Task: estimate the DFT-PBEsol result for FeSbO₄ (space group I4₁md) (-1.2% isotropic strain within the (001) plane).
Answer: magnetic moment 0.00 μ_B/atom

Q: What does DFT-HSE06 give for Na2SiS3 (space group Cmc21) (on the lattice of Ag2SiS3)?
A: The mean nearest-neighbor separation is 2.233 Å and the Na-site bond length averaged over the 4 nearest neighbours is 2.608 Å.

Q: What does DFT-r2SCAN give for HfSc₂Pt₂Ag₃ (space group Amm2)?
A: The length of lattice vector a is 3.260 Å, the b lattice parameter is 12.64 Å, the unit-cell edge length c is 7.323 Å, the volumetric mass density is 10.81 g/cm3, the mean nearest-neighbor separation is 2.765 Å and the minimum first-shell coordination distance d_min of Hf is 2.716 Å.

Q: What does DFT-r2SCAN give for LaBi2O4I (space group P4/mmm)?
A: The bulk modulus K is 66 GPa.

Q: What does DFT-HSE06 give for Hg₂Cd₄S₃Se₃ (space group P3m1)?
A: The volume is 27.4 Å³/atom.

Task: estimate the SOGGA11 result for Mn₂CrGeS₆ (space group R3) (uniaxial ε_[0001] = +4.5%, ε⊥ = 0).
Answer: average DOS within approximately ±0.2 eV of the Fermi level 0.584 states/eV per atom, spin polarization near the Fermi level -64.54 % and largest local magnetic moment (spin contribution) 2.444 μB

Task: estimate the B1WC result for TlPbBr₃ (space group Pnma).
Answer: calculated energy gap 3.26 eV

Task: estimate the DFT-r2SCAN result for IrSn₂ (space group Fm3̄m) (+1.5% isotropic strain within the (110) plane).
Answer: volumetric mass density 10.90 g/cm3, mean nearest-neighbor separation 2.755 Å, minimum first-shell coordination distance d_min of Ir 2.755 Å, largest Ir–ligand distance in the first coordination shell 2.786 Å and strain along the (110) plane normal -1.906 %

Task: estimate the PET-OMat-S (machine-learned potential) result for WAg₇ (space group I4/mmm).
Answer: G_Hill 31.98 GPa, E_Hill 87.01 GPa, second-order elastic constant C11 138.4 GPa, second-order elastic constant C12 78.66 GPa, second-order elastic constant C13 95.69 GPa and second-order elastic constant C33 117.8 GPa

Q: What does DFT-HSE06 give for UNiSb (space group P6₃/mmc) (remark: doubtful: this method may have relaxed the cell to another structure than the given one)?
A: The average DOS within approximately ±0.2 eV of the Fermi level is 0.539 states/eV per atom.

Q: What does DFT-r2SCAN give for K2NiF4-type Ca₂GeO₄?
A: The median optical transition energy is 9.855 eV.

Task: estimate the r2SCAN+D3(BJ) result for C₇H₆N₄S (space group P1̄) (under 1 GPa pressure) (remark: without LO-TO splitting).
Answer: highest phonon wavenumber at q = 0 (without LO–TO splitting) 3154 cm⁻¹

Q: What does LAK give for AuAlS₂ (space group R3m)?
A: The strong-absorption onset (α = 10 μm⁻¹) is 2.675 eV, the R at 589 nm is 27.59 %, the real refractive index (589 nm) is 3.211, the k (589 nm) is 0.057, the real refractive index (193 nm) is 2.527 and the k (193 nm) is 1.764.

Q: What does DFT-PBEsol give for BaSrTi₂Sn₄O₁₂ (space group I4mm)?
A: The length of lattice vector a is 5.630 Å, the unit-cell edge length c is 16.41 Å, the volumetric mass density is 6.307 g/cm3, the mean nearest-neighbor separation is 2.088 Å, the minimum first-shell coordination distance d_min of Ba is 2.693 Å and the largest Ba–ligand distance in the first coordination shell is 2.963 Å.

Q: What does DFT-HSE06 give for La₂AsPO₈ (space group I4̄) (-1% strain applied along the [100] axis)?
A: The unit-cell edge length c is 11.89 Å, the volumetric mass density is 5.533 g/cm3, the mean nearest-neighbor separation is 1.761 Å, the minimum first-shell coordination distance d_min of P is 1.546 Å, the largest P–ligand distance in the first coordination shell is 1.546 Å and the mean ε_trans is 0.403 %.

Q: What does HSE12s+SOC give for Ca₂La₂Pd₂CuAg (space group Cm) (under 1.5 GPa pressure)?
A: The average DOS within approximately ±0.2 eV of the Fermi level is 0.572 states/eV per atom.